Within ωB97M-V//ωB97X-D3(BJ), the gas-phase dissociation InMe(dmae)⁺ → In(dmae)⁺ + CH3 (dmae: 2-dimethylaminoethoxo) (remark: not checked against measurements) is found to have a dissociation energy at 0 K of 2.95 eV.
the gas-phase dissociation Fe(CO)⁺ → Fe⁺ + CO was studied in ωB97M-V//ωB97X-D3(BJ) (remark: not checked against measurements; unsure, as CCSD(T) disagrees; a ground state's spin is unsure), where its dissociation energy at 0 K equals 1.67 eV.
the gas-phase dissociation Si(nBu)F2⁻ → Si(nBu)F⁻ + F was studied in ωB97M-V//ωB97X-D3(BJ) (remark: not checked against measurements), where its dissociation energy at 0 K equals 6.43 eV.
Within ωB97M-V//ωB97X-D3(BJ), AlH2⁻ formation by gas-phase elimination of atomic F from AlH2F⁻ (remark: not checked against measurements) is found to have a dissociation energy at 0 K of 5.94 eV.
Within ωB97M-V//ωB97X-D3(BJ), Cl⁺ elimination from SiCl2(AsH3)⁺ in vacuum to yield SiCl(AsH3) (remark: not checked against measurements) is found to have a dissociation energy at 0 K of 9.31 eV.
C2H4 neutral loss (AlBr3(C2H4)⁻ → AlBr3⁻, gas phase) was studied in ωB97M-V//ωB97X-D3(BJ) (remark: not checked against measurements), where its dissociation energy at 0 K equals 1.04 eV.
the gas-phase dissociation Ta(NtBu)Cl⁺ → Ta(NtBu) + Cl⁺ was studied in ωB97M-V//ωB97X-D3(BJ) (remark: not checked against measurements), where its dissociation energy at 0 K equals 10.54 eV.
Within ωB97M-V//ωB97X-D3(BJ), the Co⁺ + O2CH dissociation channel of gaseous Co(O2CH)⁺ (remark: not checked against measurements) is found to have a dissociation energy at 0 K of 3.78 eV.
the gas-phase dissociation SnCl2(OMe)⁺ → SnCl2 + OCH3⁺ (rearranged) was studied in ωB97M-V//ωB97X-D3(BJ) (remark: not checked against measurements), where its dissociation energy at 0 K equals 0.11 eV.
Within ωB97M-V//ωB97X-D3(BJ), the gas-phase dissociation TaCl4(OtBu)⁻ → TaCl4 + OtBu⁻ (remark: not checked against measurements) is found to have a dissociation energy at 0 K of 4.61 eV.
OH⁺ formation by elimination of neutral P(OH)2 from gas-phase P(OH)3⁺ was studied in ωB97M-V//ωB97X-D3(BJ) (remark: not checked against measurements), where its dissociation energy at 0 K equals 8.60 eV.
HCN⁺ → CH⁺ + N (gas phase) (parent molecule: hydrogen cyanide) was studied in ωB97M-V//ωB97X-D3(BJ) (remark: not checked against measurements), where its dissociation energy at 0 K equals 6.94 eV.